First-principles data

In the lab, IrS2 (Pnma) shows a formation enthalpy of -144.8 kJ/mol (298 K). Within r²SCAN, IrS2 (P-3m1) is found to have a formation enthalpy of -0.38 eV atom⁻¹.